r²SCAN+rVV10 predicts that the reaction Mo(cht)(CO)2* + H2 → Mo(cht)(CO)(H2)* + CO on amorphous Al2O3 with 7.2 OH per nm², carrying the product of Mo(cht)(CO)3 → Mo(cht)(CO)2* + CO (1.11 nm² cell) (remark: one patch of a glass that a learned potential made; the slab has a lower form) has a length of the Mo-H bond created by the reaction, measured in the product of 1.85 angstrom.